Computed values

amorphous InGaZnO4, O atom (bonded to 1 In, 1 Ga and 1 Zn; 2.23 Å from the defect) at an O vacancy holding one H (charge -1; as H on metal; the missing O was bonded to 1 In, 1 Ga and 1 Zn; nearest metals Ga at 1.4 Å, In at 1.7 Å, Zn at 2.2 Å, Zn at 3.3 Å and In at 3.5 Å) by LAK on r2SCAN geometries (remark: such values missed their lab check; a learned potential made the glass; metals trap two of the electrons, and in HSE06 such forms are almost never as stable as charge +1) => C_Q(¹⁷O) 5.32 MHz